At the DFT (r2SCAN) level, Ca3Ag3SiP2 (P-62m) shows a C_abs/V of a small sphere in water (400–700 nm) of 7.5 μm²/μm³ and a C_abs/V of a small sphere in water (700–1350 nm) of 8.2 μm²/μm³.
According to DFT (r2SCAN), CuAl (I41/amd) has a C_abs/V of a small sphere in water (400–700 nm) of 15 μm²/μm³ and a C_abs/V of a small sphere in water (700–1350 nm) of 2.0 μm²/μm³.
According to DFT (r2SCAN), Ca4CuMg3 (P4/mmm) has a C_abs/V of a small sphere in water (400–700 nm) of 36 μm²/μm³ and a C_abs/V of a small sphere in water (700–1350 nm) of 6.5 μm²/μm³.
According to DFT (r2SCAN), CaNi2Ge2 (I4/mmm) has a C_abs/V of a small sphere in water (400–700 nm) of 22 μm²/μm³ and a C_abs/V of a small sphere in water (700–1350 nm) of 8.7 μm²/μm³.
According to DFT (r2SCAN), InRh5Sc2 (Pbam) has a C_abs/V of a small sphere in water (400–700 nm) of 11 μm²/μm³ and a C_abs/V of a small sphere in water (700–1350 nm) of 5.9 μm²/μm³.
At the DFT (r2SCAN) level, Fe4Zn5 (I4/mmm) shows a C_abs/V of a small sphere in water (400–700 nm) of 19 μm²/μm³ and a C_abs/V of a small sphere in water (700–1350 nm) of 5.3 μm²/μm³.
According to DFT (r2SCAN), Ag2Pd9Sc (P4/mmm) has a C_abs/V of a small sphere in water (400–700 nm) of 17 μm²/μm³ and a C_abs/V of a small sphere in water (700–1350 nm) of 4.4 μm²/μm³.
According to DFT (r2SCAN), TiMoIr6 (P4/mmm) has a C_abs/V of a small sphere in water (400–700 nm) of 6.0 μm²/μm³ and a C_abs/V of a small sphere in water (700–1350 nm) of 2.3 μm²/μm³.